Simulation summary

| Crystal | Symmetry | System | Functional | Result |
|---|---|---|---|---|
| cubic K2SnCl6 | Fm-3m | -2.25% uniaxial strain along [110] | PBEsol+D3(BJ) | calculated smallest direct gap 2.271 eV |
| Co2Pt | C2/m | spins ferromagnetic | DFT-PBEsol | density of states within about 0.4 eV of the Fermi level 1.168 states/eV per atom; spin polarisation near the Fermi level -52.26 %; largest spin moment on one atom 1.726 μB |
| Al4As6B3Sb | Imm2 | - | PET-MAD-S 1.6 (machine-learned potential) | shear modulus (Hill average) 57.42 GPa; Young's modulus (Hill average) 140.2 GPa; Poisson's ratio (Hill average) 0.221; Vickers hardness (empirical estimate) 8.671 GPa; longitudinal speed of sound in a polycrystal 6.077 km/s; transverse speed of sound in a polycrystal 3.637 km/s |
| In2AlN2Sb | P-3m1 | - | DFT-r2SCAN | density 7.189 g/cm³; mean distance to the nearest neighbour 2.365 Å; lattice constant a 3.149 Å; lattice constant c 10.93 Å; mean distance from the N site to its 6 nearest neighbours 2.232 Å |